Calculated properties

## KNaSb2S4 [P-1]
r2SCAN+rVV10 results
crystallographic density D_x: 3.46 g cm⁻³
energy above the convex hull of competing phases: 4 meV/atom
atomisation energy per atom: 3.33 eV atom⁻¹

## Na2Be2AsP [P4mm]
r²SCAN results
crystallographic density D_x: 2.86 g cm⁻³
energy above the convex hull of competing phases: 30 meV/atom
atomisation energy per atom: 3.20 eV atom⁻¹

## Sc3InO [Pm-3m]
GGA-PBEsol results
crystallographic density D_x: 5.20 g cm⁻³
D(E_F): 0.62 per eV per atom

## HfZr3Os4 [I4/mmm]
r²SCAN results
crystallographic density D_x: 14.47 g cm⁻³
energy above the convex hull of competing phases: 3 meV/atom
atomisation energy per atom: 7.65 eV atom⁻¹
D(E_F): 0.17 per eV per atom

## LiPo [P-6m2]
r2SCAN+rVV10 results
crystallographic density D_x: 6.50 g cm⁻³
atomisation energy per atom: 2.67 eV atom⁻¹
D(E_F): 0.364 per eV per atom

## NaNiAl2 [Cmcm], without spin polarization
r²SCAN results
crystallographic density D_x: 2.96 g cm⁻³
atomisation energy per atom: 3.41 eV atom⁻¹
D(E_F): 0.296 per eV per atom

## LiLu2CuTe4 [P-1]
r2SCAN+rVV10 results
crystallographic density D_x: 7.01 g cm⁻³
atomisation energy per atom: 4.28 eV atom⁻¹

## AgSc2O4H [R-3m]
r2SCAN+rVV10 results
crystallographic density D_x: 4.63 g cm⁻³
energy above the convex hull of competing phases: 37 meV/atom
atomisation energy per atom: 5.83 eV atom⁻¹

## ThMo2SiC [Cmcm]
r²SCAN results
crystallographic density D_x: 9.15 g cm⁻³
energy above the convex hull of competing phases: -47 meV/atom
atomisation energy per atom: 6.40 eV atom⁻¹
D(E_F): 0.37 per eV per atom

## K2B6H6 [Fm-3m]
r²SCAN results
crystallographic density D_x: 1.46 g cm⁻³
energy above the convex hull of competing phases: 33 meV/atom
atomisation energy per atom: 4.13 eV atom⁻¹

## Ba2AsCl [P63/mmc]
r2SCAN+rVV10 results
crystallographic density D_x: 4.39 g cm⁻³
energy above the convex hull of competing phases: 28 meV/atom
atomisation energy per atom: 4.21 eV atom⁻¹

## AgHgAuS2 [C2/c]
r2SCAN+rVV10 results
crystallographic density D_x: 8.59 g cm⁻³
atomisation energy per atom: 2.90 eV atom⁻¹

## defect chalcopyrite HgGa2Te4 [I-4]
r²SCAN results
crystallographic density D_x: 6.17 g cm⁻³
energy above the convex hull of competing phases: -20 meV/atom
atomisation energy per atom: 2.55 eV atom⁻¹
experimental value: density = 6.42 g/cm³ (tetragonal defect chalcopyrite type, directly measured density)

## CaNiGa2 [Cmcm]
r²SCAN results
crystallographic density D_x: 5.51 g cm⁻³
atomisation energy per atom: 3.63 eV atom⁻¹
D(E_F): 0.446 per eV per atom

## LiCrSe2 [I41/amd]
r2SCAN+rVV10 results
crystallographic density D_x: 4.95 g cm⁻³
energy above the convex hull of competing phases: 139 meV/atom
atomisation energy per atom: 3.67 eV atom⁻¹
D(E_F): 0.12 per eV per atom

## BaSrNH [P3m1]
r2SCAN+rVV10 results
crystallographic density D_x: 4.76 g cm⁻³
energy above the convex hull of competing phases: 32 meV/atom
atomisation energy per atom: 3.57 eV atom⁻¹

## Pr2Pt8B [Amm2]
r2SCAN+rVV10 results
crystallographic density D_x: 15.94 g cm⁻³
energy above the convex hull of competing phases: -6 meV/atom
D(E_F): 0.36 per eV per atom

## KAgSe [P63/mmc]
r²SCAN results
crystallographic density D_x: 4.58 g cm⁻³
atomisation energy per atom: 2.90 eV atom⁻¹
experimental value: KAgSe (PbFCl type, P4/nmm): density = 4.84 g/cm³ (X-ray density, X-ray diffraction)

## Ca4LaO(BO3)3 [Cm]
r²SCAN results
crystallographic density D_x: 3.51 g cm⁻³
energy above the convex hull of competing phases: 1 meV/atom
atomisation energy per atom: 6.51 eV atom⁻¹

## TlTeO2F [Cm]
r2SCAN+rVV10 results
crystallographic density D_x: 6.69 g cm⁻³
energy above the convex hull of competing phases: 110 meV/atom
atomisation energy per atom: 3.61 eV atom⁻¹

## NaB3O5 [I-42d]
r²SCAN results
crystallographic density D_x: 1.85 g cm⁻³
energy above the convex hull of competing phases: 18 meV/atom
atomisation energy per atom: 6.30 eV atom⁻¹
experimental value: (Na2O)0.25(B2O3)0.75 (alloy, amorphous): density = 2.266 g/cm³ (annealed glass, batch composition, Archimedes in kerosene)

## ThBi2 [P4/nmm]
r2SCAN+rVV10 results
crystallographic density D_x: 11.34 g cm⁻³
energy above the convex hull of competing phases: -56 meV/atom
atomisation energy per atom: 4.53 eV atom⁻¹
D(E_F): 0.35 per eV per atom

## ThPt2 [I4/mmm]
r²SCAN results
crystallographic density D_x: 16.36 g cm⁻³
energy above the convex hull of competing phases: -63 meV/atom
atomisation energy per atom: 7.09 eV atom⁻¹
D(E_F): 0.30 per eV per atom

## KSn2I5 [I4/mcm]
r2SCAN+rVV10 results
crystallographic density D_x: 5.01 g cm⁻³
energy above the convex hull of competing phases: 4 meV/atom
atomisation energy per atom: 2.70 eV atom⁻¹

## K2Na3Au5H15 [I4/mmm]
r²SCAN results
crystallographic density D_x: 6.05 g cm⁻³
energy above the convex hull of competing phases: 37 meV/atom
atomisation energy per atom: 2.45 eV atom⁻¹

## BaCO3 [R-3c]
r2SCAN+rVV10 results
crystallographic density D_x: 3.90 g cm⁻³
energy above the convex hull of competing phases: 88 meV/atom
atomisation energy per atom: 6.10 eV atom⁻¹
experimental value: BaCO3 (Pnma): density = 4.3 g/cm³ (synthetic)

## Na3TaO4 [P2/c]
r2SCAN+rVV10 results
crystallographic density D_x: 5.49 g cm⁻³
energy above the convex hull of competing phases: -102 meV/atom
atomisation energy per atom: 5.44 eV atom⁻¹

## K3Sc2V3O12 [Ia-3d]
r²SCAN results
crystallographic density D_x: 3.33 g cm⁻³
energy above the convex hull of competing phases: 2 meV/atom
atomisation energy per atom: 5.81 eV atom⁻¹

## TlTaO2I2 [P4/mmm]
r2SCAN+rVV10 results
crystallographic density D_x: 7.38 g cm⁻³
energy above the convex hull of competing phases: 145 meV/atom
atomisation energy per atom: 4.90 eV atom⁻¹

## KCrSnS4 [Pm]
r2SCAN+rVV10 results
crystallographic density D_x: 3.32 g cm⁻³
energy above the convex hull of competing phases: -15 meV/atom
atomisation energy per atom: 3.93 eV atom⁻¹
experimental value: KCrSnS4 (trigonal): density = 3.06 g/cm³ (115 K, calculated from X-ray cell)

## MoGeSi [I4mm]
r²SCAN results
crystallographic density D_x: 7.67 g cm⁻³
energy above the convex hull of competing phases: 58 meV/atom
atomisation energy per atom: 4.98 eV atom⁻¹
D(E_F): 0.07 per eV per atom

## La2TeI2 [R-3m]
r2SCAN+D4 results
crystallographic density D_x: 5.58 g cm⁻³
energy above the convex hull of competing phases: -8 meV/atom
D(E_F): 0.51 per eV per atom